Calculated properties

Calculations on a neutral oxygen interstitial (O_i) in Y4SeSTe4 (space group No. 44) (30-atom supercell) with HSE06@PBE yield a calculated widest gap in the density of states around E$_F$ of 1.390 eV and a calculated E$_{LUMO}$ − E$_{HOMO}$ of 1.390 eV.
With r²SCAN+D3(BJ)-ATM, we obtain for neutral Vac$_{\mathrm{Si}}$ in orthorhombic SnSiO$_4$ (space group C222$_1$) (relative to the pure elements, supercell of 24 atoms) an energy of formation of 14.2 eV.
Calculations on As$_{\mathrm{Si}}$ in tetragonal ditantalum silicide (space group I4/mcm) (site fraction 1/8) with GGA-PBE (remark: doubtful: it includes the strain energy of another functional's geometry) yield a substitution energy E$_{sub}$ of 0.9 eV.
Calculations on a sheet of SnGeS$_4$ with HSE06@PBE yield a calculated widest gap in the density of states around E$_F$ of 2.304 eV and a calculated E$_{LUMO}$ − E$_{HOMO}$ of 2.304 eV.
Calculations on Ni2In3 (space group P-3m1) with GGA-PBEsol yield an average DOS within approximately ±0.4 eV of the Fermi level of 0.343 states/eV per atom.
With DFT-LDA, we obtain for Al$_{\mathrm{Si}}$ (site 4 of 5) in monoclinic GeSi$_5$N$_8$ (space group Pm) (with 20% aluminum) (remark: doubtful) a net spin magnetisation per cell of 0.074 Bohr magnetons and a highest spin moment of any atom of 0.032 Bohr magnetons.
Calculations on orthorhombic B$_4$N$_3$As (space group Pmm2) with GGA-PBEsol yield an average DOS within approximately ±0.4 eV of the Fermi level of 0.040 states/eV per atom.
With GGA-PBE, we obtain for a neutral In-on-Mn antisite in InMnO3 (space group P63/mmc) (30-atom cell, from the pure elements) (remark: not the ground state; doubtful: it includes the strain energy of another functional's geometry) an energy of formation of 1.4 eV.
With GGA-PBE, we obtain for SrCaNb2O6 (space group P4mm) a mean atomic volume of 13 Å3/atom.
With GGA-PBE, we obtain for orthorhombic GaIn$_2$P$_3$ (space group Imm2) a calculated widest gap in the density of states around E$_F$ of 0.659 eV and a calculated E$_{LUMO}$ − E$_{HOMO}$ of 0.659 eV.
With r²SCAN, we obtain for otavite (cadmium carbonate) a unit-cell edge length a of 4.964 Å and a c lattice constant of 16.28 Å. Experiment gives CdCO3 (R-3c) a = 4.92, c = 16.298 Å (calcite type (otavite), 299 K, X-ray diffraction).
Calculations on Ag$_{\mathrm{Pb}}$ (site 1 of 3) in trigonal PbGe (space group P3m1) (site fraction 1/12) with GGA-PBEsol yield an average DOS within approximately ±0.4 eV of the Fermi level of 0.416 states/eV per atom.
With GGA-PBEsol, we obtain for a (100) film of ZrHfSi$_2$ (~11 Å thick, indexed on the ordered crystal's axes, outermost Zr replaced by Sc) an E$_{vac}$ − E$_F$ of 3.6 eV.
Calculations on the (11$\bar{2}$0) surface of trigonal lanthanum lutetium oxide (space group P3m1) (7.5 Å thin film) with LAK yield a conduction band minimum below the vacuum level of 1.2 eV.
With r²SCAN, we obtain for tetragonal Na$_3$K$_2$Cl$_5$ (space group I4/mmm) a calculated band-gap energy of 5.6 eV.
Calculations on Ag$_{\mathrm{Mg}}$ (site 1 of 3) in orthorhombic Mg$_4$H$_7$F (space group Amm2) (site fraction 1/8) with PBE+D3 yield a calculated widest gap in the density of states around E$_F$ of 2.486 eV and a calculated E$_{LUMO}$ − E$_{HOMO}$ of 0.176 eV.